r2SCAN+rVV10 run on SiO2-MgO-Al2O3 glass (molar ratio 47.7:36:16.3) (remark: a learned potential made the glass) finished: density ρ = 2.753 g/cm3, Young's modulus E = 103 GPa, mean cation coordination number = 4.40, average bond length = 1.817 angstrom, formation energy per atom = -3.04 eV/atom
r2SCAN+rVV10 run on Al2O3-BaO-MgO glass (molar ratio 36.1:47.6:16.3) (remark: a learned potential made the glass) finished: density ρ = 4.036 g/cm3, Young's modulus E = 68.9 GPa, mean cation coordination number = 5.10, average bond length = 2.274 angstrom, formation energy per atom = -3.17 eV/atom
r2SCAN+rVV10 run on Ta2O5-TiO2 glass (molar ratio 83.5:16.5) (remark: a learned potential made the glass) finished: density ρ = 7.265 g/cm3, Young's modulus E = 94.1 GPa, mean cation coordination number = 5.62, average bond length = 1.954 angstrom, formation energy per atom = -3.05 eV/atom
r2SCAN+rVV10 run on S61Ge21Te18 glass (remark: a learned potential made the glass) finished: density ρ = 3.273 g/cm3, Young's modulus E = 14.7 GPa, average atomic coordination = 2.45, average bond length = 2.299 angstrom, formation energy per atom = -0.141 eV/atom
r2SCAN+rVV10 run on SiO0.18N1.21 glass (remark: a learned potential made the glass) finished: density ρ = 3.008 g/cm3, Young's modulus E = 239 GPa, mean cation coordination number = 4.03, average bond length = 1.731 angstrom, formation energy per atom = -1.26 eV/atom
r2SCAN+rVV10 run on Al2O3-HfO2-Y2O3 glass (molar ratio 50.8:41.3:7.9) (remark: a learned potential made the glass) finished: density ρ = 5.315 g/cm3, Young's modulus E = 144 GPa, mean cation coordination number = 5.16, average bond length = 1.959 angstrom, formation energy per atom = -3.43 eV/atom
r2SCAN+rVV10 run on amorphous Sb53Se34Te13 (remark: a learned potential made the glass) finished: density ρ = 5.621 g/cm3, Young's modulus E = 22.8 GPa, average atomic coordination = 2.67, average bond length = 2.766 angstrom, formation energy per atom = -0.0691 eV/atom
r2SCAN+rVV10 run on SiO2-P2O5-ZnO-Al2O3 glass (molar ratio 45.3:15.7:28.9:10.1) (remark: a learned potential made the glass) finished: density ρ = 2.818 g/cm3, Young's modulus E = 59.2 GPa, mean cation coordination number = 4.05, average bond length = 1.706 angstrom, formation energy per atom = -2.61 eV/atom
r²SCAN run on non-crystalline Co67Ta19Nb14 (remark: a learned potential made the glass) finished: density ρ = 11.06 g/cm3, average atomic coordination = 12.4, average bond length = 2.653 angstrom, formation energy per atom = 0.0424 eV/atom
r2SCAN+rVV10 run on amorphous Ge23S77 (remark: a learned potential made the glass) finished: density ρ = 2.475 g/cm3, Young's modulus E = 12.3 GPa, average atomic coordination = 2.46, average bond length = 2.191 angstrom, formation energy per atom = -0.176 eV/atom
r2SCAN+rVV10 run on amorphous Zn59Ga41 oxide (remark: a learned potential made the glass) finished: density ρ = 5.308 g/cm3, Young's modulus E = 93.9 GPa, mean cation coordination number = 4.23, average bond length = 1.937 angstrom, formation energy per atom = -1.76 eV/atom
r2SCAN+rVV10 run on Al2O3-SiO2-Y2O3 glass (molar ratio 38.5:46.2:15.4) (remark: a learned potential made the glass) finished: density ρ = 3.279 g/cm3, Young's modulus E = 101 GPa, mean cation coordination number = 4.66, average bond length = 1.895 angstrom, formation energy per atom = -3.26 eV/atom
r2SCAN+rVV10 run on Te42Ge31Sb27 glass (remark: a learned potential made the glass) finished: density ρ = 5.741 g/cm3, Young's modulus E = 28.8 GPa, average atomic coordination = 2.99, average bond length = 2.755 angstrom, formation energy per atom = 0.0671 eV/atom
r2SCAN+rVV10 run on TiO2-Ta2O5-TeO2 glass (molar ratio 25.8:12.4:61.8) (remark: a learned potential made the glass) finished: density ρ = 5.648 g/cm3, Young's modulus E = 62.3 GPa, mean cation coordination number = 4.74, average bond length = 1.947 angstrom, formation energy per atom = -2.06 eV/atom
r²SCAN run on amorphous W64Cu26Hf10 (remark: a learned potential made the glass) finished: density ρ = 16.05 g/cm3, average atomic coordination = 12.5, average bond length = 2.829 angstrom, formation energy per atom = 0.357 eV/atom
r2SCAN+rVV10 run on Te54Sb28As13Ge5 glass (remark: a learned potential made the glass) finished: density ρ = 5.716 g/cm3, Young's modulus E = 22.0 GPa, average atomic coordination = 2.70, average bond length = 2.804 angstrom, formation energy per atom = 0.0302 eV/atom